Simulation summary

Sc2Zn2Ga (Cmmm) was studied in r2SCAN meta-GGA (remark: metallic, and in good metals electrons carry most of the heat), where its ratio of bulk to shear moduli (K/G) equals 1.70, its longitudinal wave velocity equals 5.26 km s⁻¹, its shear sound velocity equals 3.02 km s⁻¹, its v$_{m}$ equals 3.36 km s⁻¹, its Debye temperature θ$_{D}$ equals 384 K and its κ$_{ph}$,min equals 0.93 W/(m·K).
Within r2SCAN meta-GGA, Pd$_{5}$Zn$_{4}$In (P4/mmm) is found to have an unscreened free-carrier plasma energy ħω_p of 6.50 eV, a minimum unscreened ħω_p over polarizations of 5.94 eV, a lowest plasmon energy ħω_pl of 11.94 eV, a −ε$_{1}$/ε$_{2}$ at 633 nm of 1.2, a solar absorptance of an opaque sample of 29 % and a visible light transmittance of a 10 nm film of 48 %.
Within r2SCAN meta-GGA, Ti$_{2}$NbZn$_{2}$ (P$\bar{1}$) is found to have a Ti 3d projected DOS at the Fermi level (states/eV per Ti atom) of 1.22, a Nb 4d projected DOS at the Fermi level (states/eV per Nb atom) of 0.73 and a Zn 3d projected DOS at the Fermi level (states/eV per Zn atom) of 0.021.
Within r2SCAN meta-GGA, Ir$_{2}$HfGa (I4/mmm) is found to have an average interband dielectric loss factor ε″ over the 800–2500 nm band of 5.5.
beta-Li2TiO3 (C2/c) was studied in r2SCAN meta-GGA, where its incompressibility equals 119 GPa.
Tm$_{6}$UO$_{12}$ (R$\bar{3}$) was studied in HSE06 hybrid DFT (remark: 4f levels left out), where its computed band gap E$_{g}$ equals 3.7 eV.
Within r²SCAN+rVV10, Pb$_{3}$EuI$_{8}$ (R$\bar{3}$m) is found to have a principal EFG component V$_{zz}$ at the Eu site of 0.49 ×10²¹ V/m², an EFG asymmetry parameter η at the Eu site of 0.00, an abs(C$_{Q}$) for Eu of 10.8 MHz and a Eu NQR frequency ν$_{NQR}$ (highest line) of 3.23 MHz.
CaMgBi (I4/mmm) was studied in r²SCAN+rVV10, where its formation energy from the elements equals -0.7 eV/atom.
YZr$_{2}$InN (P4/mmm) was studied in r2SCAN meta-GGA, where its Y 4d projected DOS at the Fermi level (states/eV per Y atom) equals 0.72, its Zr 4d projected DOS at the Fermi level (states/eV per Zr atom) equals 1.25, its In 5s projected DOS at the Fermi level (states/eV per In atom) equals 0.008, its In 5p projected DOS at the Fermi level (states/eV per In atom) equals 0.10 and its N 2p projected DOS at the Fermi level (states/eV per N atom) equals 0.078.
Li$_{3}$Fe$_{2}$GaO$_{6}$ (P$\bar{3}$m1) was studied in HSE06 hybrid DFT, where its largest unsigned sphere-projected magnetic moment among iron sites equals 4.04 Bohr magnetons and its largest unsigned sphere-projected magnetic moment among oxygen sites equals 0.33 Bohr magnetons.
Within r2SCAN meta-GGA, PuO(CO$_{3}$) (P6$_{3}$/mmc) is found to have a VB1–VB2 splitting in the spin channel of the VBM of 0.00 eV.
Within r2SCAN meta-GGA, MgHf$_{5}$Co$_{6}$ (Immm) is found to have an average Bader charge of Mg of 1.56 e, an average Bader charge of Hf of 1.38 e and an average Bader charge of Co of -1.41 e.
Ba$_{5}$Co$_{5}$O$_{13}$Cl (C2/m) was studied in r²SCAN+U, where its 2p orbital population per O atom (occupied states) equals 5.1 and its band center ε_2p − E$_{VBM}$ of occupied O states equals -3.08 eV.
K2CuMnS4 (Fddd) was studied in r²SCAN shifted to the HSE06 gap, where its computed offset of the absorption onset above the band gap equals 0.22 eV, its threshold energy for direct absorption of 10 per micrometer equals 1.38 eV, its α$_{dir}$(589 nm) equals 16 per μm and its limiting efficiency of a 0.5-micrometre-thick solar cell based on the direct absorption spectrum equals 24.2 %.
V$_{2}$CoNiIr$_{2}$Al$_{2}$ (P$\bar{4}$m2) was studied in r2SCAN meta-GGA, where its abs(C$_{Q}$) for Co equals 12.4 MHz, its Co NQR frequency ν$_{NQR}$ (highest line) equals 2.67 MHz, its principal EFG component V$_{zz}$ at the Ni site equals -4.77 ×10²¹ V/m², its EFG asymmetry parameter η at the Ni site equals 0.00, its abs(C$_{Q}$) for Ni equals 18.7 MHz and its Ni NQR frequency ν$_{NQR}$ (highest line) equals 9.34 MHz.
Within r2SCAN meta-GGA, Pd$_{6}$Zn$_{5}$Si (Immm) is found to have an absorptive part of the interband relative permittivity at 3 eV of 8.4 and an absorptive part of the interband relative permittivity at 5 eV of 7.0.
LaMnAs$_{2}$ (I4/mmm) was studied in r2SCAN meta-GGA, where its maximum spin moment within an atomic sphere equals 3.82 Bohr magnetons.
ScMgZrPd (P4mm) was studied in r2SCAN meta-GGA, where its volume per atom equals 20 Å³ per atom.
Within r2SCAN meta-GGA, YPtAl$_{2}$ (Cmcm) is found to have an average Bader charge of Y of 1.67 e, an average Bader charge of Pt of -4.01 e and an average Bader charge of Al of 1.17 e.
LaPtAu (Pmma) was studied in r2SCAN meta-GGA, where its bulk resistivity times mean free path along the axis where the product is largest equals 25.4 ×10⁻¹⁶ Ω m².
Within r²SCAN+U, monoclinic Li2FeSnO4 (#15) is found to have a 2p orbital population per O atom (occupied states) of 5.2 and a band center ε_2p − E$_{VBM}$ of occupied O states of -3.91 eV.
V$_{4}$P$_{2}$N (Pbam) was studied in r2SCAN meta-GGA, where its L* equals 80, its CIELAB red-green coordinate a* equals 0.00, its CIELAB b* equals 5 and its CIELAB chroma C* equals 5.
ZrNiRhZn (F-43m) was studied in r2SCAN meta-GGA, where its volume-normalised absorption cross-section of a small spherical particle in water over 400–700 nm equals 12 μm²/μm³ and its volume-normalised absorption cross-section of a small spherical particle in water over 700–1350 nm equals 8.4 μm²/μm³.
Sr$_{3}$Al$_{2}$ZrO$_{9}$ (P$\bar{3}$m1) was studied in r2SCAN meta-GGA, where its volume per atom equals 12 Å³ per atom.
Within r2SCAN meta-GGA, Hf$_{2}$C (Pnma) is found to have a reflectance at 450 nm of 35 %, a reflectance at 550 nm of 36 %, a reflectance at 633 nm of 41 % and a reflectance at 650 nm of 43 %.
LiAgAl (P3m1) was studied in r2SCAN meta-GGA, where its reflectance at 450 nm equals 61 %, its reflectance at 550 nm equals 52 %, its reflectance at 633 nm equals 53 % and its reflectance at 650 nm equals 52 %.
Within r2SCAN meta-GGA, the 119Sn Mössbauer parameters of Sr$_{4}$IrSn (C2/c) is found to have a Sn isomer shift relative to CaSnO$_{3}$ or SnO$_{2}$ of 1.96 mm/s, a Mössbauer quadrupole splitting of tin of -1.14 mm/s, a principal EFG component V$_{zz}$ at the Sn site of 13.7 ×10²¹ V/m² and an EFG asymmetry parameter η at the Sn site of 0.18.
AtCl$_{3}$ (Cmc2$_{1}$) was studied in r²SCAN+rVV10, where its m$_{h}$* along c equals 0.86 m_0, its effective hole mass parallel to a equals 1.1 m_0 and its b-axis hole mass m$_{h}$,b equals 2.1 m_0.
Sc4NbN5 (Immm) was studied in r2SCAN meta-GGA, where its absorptive part of the interband relative permittivity at 0.5 eV equals 1.8, its absorptive part of the interband relative permittivity at 0.75 eV equals 1.0, its absorptive part of the interband relative permittivity at 1 eV equals 12, its absorptive part of the interband relative permittivity at 1.25 eV equals 19, its absorptive part of the interband relative permittivity at 1.5 eV equals 17 and its absorptive part of the interband relative permittivity at 2 eV equals 4.2.
KIF$_{6}$ (potassium hexafluoroiodate) (R$\bar{3}$) was studied in r2SCAN meta-GGA, where its in-plane (ab) electron effective mass equals 3.9 m_0 and its effective mass of electrons along the crystallographic c axis equals 3.3 m_0.
CaScMg$_{4}$ (C2/m) was studied in r2SCAN meta-GGA, where its volume-normalised absorption cross-section of a small spherical particle in water over 400–700 nm equals 20 μm²/μm³ and its volume-normalised absorption cross-section of a small spherical particle in water over 700–1350 nm equals 5.6 μm²/μm³.
C$_{13}$H$_{16}$ClN$_{5}$O$_{3}$PtS (P$\bar{1}$) was studied in r²SCAN+rVV10, where its E$_{coh}$ (SOC) equals 4.65 eV/atom.